Calculated properties

Ta6V2Pd (Immm), uniaxial strain ∥ [010]: +1.5% | GGA-PBEsol | mean atomic volume: 16.4 Å3/atom
Ir2P3N (P21) | r²SCAN | mean atomic volume: 13.9 Å3/atom